Computed values

SrY2Ag2Al7 (space group R-3m); r²SCAN; bulk modulus K 82 GPa
CuMnIn2Se4 (space group I-42m); r²SCAN+rVV10; magnetic moment 0.56 μB/atom
Ra2CuO2Br (space group R-3m); r²SCAN+rVV10; energy above the ground-state hull 0.0 meV per atom; atomization energy per atom 4.60 eV atom⁻¹; ρ 6.24 g/cc; spin-orbit-corrected formation energy per atom -2.157 eV atom⁻¹
ScRh4Ge6 (space group I-42m); r²SCAN; avg. Im ε_inter for λ from 800 to 2500 nm 20
Fe2Ir3 (space group R-3m); r²SCAN; electronic DOS at the Fermi energy 0.88 per eV per atom
YSc3C2S2 (space group P3m1); r²SCAN; energy above the ground-state hull 40 meV per atom; atomization energy per atom 6.18 eV atom⁻¹; ρ 3.97 g/cc
Sr2RhPt3Ga4 (space group P-4m2); r²SCAN; imaginary dielectric function ε_2 (interband only) at 3 eV 8.1; imaginary dielectric function ε_2 (interband only) at 5 eV 4.8
Ba5Mg (space group P4/mmm); r²SCAN; bulk modulus K 10 GPa
CsK2Ga9 (space group I-4m2); r²SCAN; CBM effective mass 0.49 m0
MgSeO3·6H2O (space group R3); r²SCAN+rVV10; single-crystal elastic constant C15 -2.4 GPa
CaHg2TeO6 (space group R-3); r²SCAN; hole effective mass m_h* in the (001) plane 2.0 m0; effective mass of holes in the c direction 4.2 m0
ZrTi2Ni6 (space group P-1); r²SCAN; spectral reflectance R(λ) at 450 nm 60 %; spectral reflectance R(λ) at 550 nm 51 %; spectral reflectance R(λ) at 633 nm 48 %; spectral reflectance R(λ) at 650 nm 47 %
Mn11Si5 (space group Pm-3m); r²SCAN; imaginary dielectric function ε_2 (interband only) at 3 eV 24; imaginary dielectric function ε_2 (interband only) at 5 eV 8.1
Ca2Mg2As2O (space group I4/mmm); r²SCAN; single-crystal elastic constant C11 146 GPa; single-crystal elastic constant C12 47.8 GPa; single-crystal elastic constant C13 29.2 GPa; single-crystal elastic constant C33 139 GPa; single-crystal elastic constant C44 46.4 GPa; single-crystal elastic constant C66 77.9 GPa
YRhIrSi2 (space group I-4m2); r²SCAN; bulk modulus K 176 GPa
Li3Mg3In2 (space group R3m); r²SCAN; average QTAIM atomic volume of Li 4.1 Å3; average QTAIM atomic volume of Mg 9.7 Å3; average QTAIM atomic volume of In 59.4 Å3
C14H24Br3CoN4 (space group P-1); r²SCAN+rVV10; m_h* at 4° from [11−1] 0.75 m0; m_h* at 19° from [101] 7.9 m0; m_h* at 7° from [1−10] 27 m0
Rb2KBiF6 (space group Fm-3m); HSE06; calculated electronic band gap 6.13 eV
NbCrPd6 (space group P4/mmm); r²SCAN; ⟨q_Bader⟩(Nb) 1.55 e; ⟨q_Bader⟩(Cr) 0.94 e; ⟨q_Bader⟩(Pd) -0.42 e
Ni2MnSi (space group P4/mmm); r²SCAN; plasma frequency 3.35 eV; rms band velocity at the Fermi level 3.38 ×10⁵ m/s; resistivity–mean free path product (ρλ) 16.7 ×10⁻¹⁶ Ω m²; minimum plasma frequency 2.22 eV; maximum plasma energy ħω_p 4.88 eV; ρλ product along the best axis 8.53 ×10⁻¹⁶ Ω m²
Y3IrAu2 (space group P4/mmm), 193Ir Mössbauer spectrum; r²SCAN; δ(Ir) relative to metallic Ir 1.53 mm/s
LaCeI4 (space group P2/m); r²SCAN+rVV10; DOS at the Fermi level (SOC included) 0.76 per eV per atom
TbPd2Si (space group Pnma); r²SCAN; single-crystal elastic constant C44 43.3 GPa; single-crystal elastic constant C55 64.2 GPa; single-crystal elastic constant C66 50.3 GPa
Ta6RhSn (space group Pm-3); r²SCAN; electron occupation of the 5d subshell per tantalum atom 4.0; occupied Ta 5d band centre relative to E_F -2.34 eV; electron occupation of the 4d subshell per rhodium atom 8.1; occupied Rh 4d band centre relative to E_F -3.29 eV; electron occupation of the 5s subshell per tin atom 1.2; occupied Sn 5s band centre relative to E_F -9.11 eV